DFT results

At the HSE06 hybrid DFT level, D022 NbPd3 (space group I4/mmm) (+1.8% shear strain between [110] and [001]) shows a lowest ω_opt(Γ) (< 0 if imaginary) of 140.3 cm⁻¹. According to DFT (PBEsol), MgGeS2 (space group R-3m) has a lowest ω_opt(Γ) (< 0 if imaginary) of 74.15 cm⁻¹. At the DFT (PBEsol) level, orthorhombic Ba₄Pd₄SeTe₃ (space group Imm2) (+2% biaxial strain in the (010) plane) shows a lowest ω_opt(Γ) (< 0 if imaginary) of 50.69 cm⁻¹. According to r2SCAN meta-GGA, tetragonal Ba₄SSe₃ (space group P4/mmm) has a lowest ω_opt(Γ) (< 0 if imaginary) of 40.31 cm⁻¹, an average κL at 300 K of 5.006 W m-1 K-1, a κph(300 K) perpendicular to the c axis of 5.371 W m-1 K-1, a lattice contribution to the c-axis thermal conductivity at 300 K of 4.276 W m-1 K-1 and an average lattice thermal conductivity of the isotopically pure crystal at 300 K of 5.064 W m-1 K-1. According to r2SCAN meta-GGA, orthorhombic Ba₄SeTe₃ (space group Pmmm) (-1.6% biaxial strain in the (001) plane) has a lowest ω_opt(Γ) (< 0 if imaginary) of 41.19 cm⁻¹, an average electronic part of the relative permittivity of 5.261 and a directionally averaged long-wavelength refractive index of 2.294. According to SevenNet-l3i5 (machine-learned potential), trigonal AgCaNi₂Zn₂ (space group P-3m1) has a lowest ω_opt(Γ) (< 0 if imaginary) of 68.42 cm⁻¹. According to r2SCAN meta-GGA, tetragonal Ga₄Sb₂SnTe (space group I-42m) has a lowest ω_opt(Γ) (< 0 if imaginary) of 54.91 cm⁻¹. At the DFT (PBEsol) level, BaCuGaSn2 (space group I4mm) shows a lowest ω_opt(Γ) (< 0 if imaginary) of 75.93 cm⁻¹, a phonon-limited in-plane resistivity ρab at 300 K of 12.57 μΩ·cm, a phonon contribution to the c-axis resistivity at 300 K of 29.67 μΩ·cm, an electron-phonon coupling strength λ of 0.348 and an electron mean free path λ (300 K) of 10.97 nm. According to r2SCAN meta-GGA, monoclinic Bi₂FO₄Tl (space group C2/m) has a lowest ω_opt(Γ) (< 0 if imaginary) of 50.76 cm⁻¹, an average electronic part of the relative permittivity of 5.912 and a directionally averaged long-wavelength refractive index of 2.432. According to vdW-DF2, Pt2AgZn (space group P4/mmm) (at 6 GPa) has a lowest ω_opt(Γ) (< 0 if imaginary) of 65.94 cm⁻¹. At the EAM (force field) level, orthorhombic Mo₅Ta₃ (space group Fmmm) shows a lowest ω_opt(Γ) (< 0 if imaginary) of 88.22 cm⁻¹. According to HSE12s, BaTa2Se6 (space group P-31m) has a lowest ω_opt(Γ) (< 0 if imaginary) of -49.77 cm⁻¹.